Formula  System  Theory  Remark  lg of the substrate-to-substrate uptake rate ratio, W(110) divided by TiO₂, T = 150 °C  lg of the substrate-to-substrate uptake rate ratio, W(110) divided by TiO₂, T = 250 °C  lg of the substrate-to-substrate uptake rate ratio, W(110) divided by TiO₂, T = 350 °C
bare W(110) vs. a-TiO₂ (4.1 OH/nm²)  initial uptake of TiCl4 with no inhibitor, P_prec = 10 Pa  transition-state theory on rev-vdW-DF2//r2SCAN+rVV10 (no better than guessing on published processes)  this method missed its lab check on sticking probabilities; first steps on ideal surfaces, not a film's selectivity; one patch of a glass that a learned potential made; this approach missed its lab check on selectivity; uptake on TiO2 may be too high; uptake on W(110) may be too high  0.0  0.0  0.0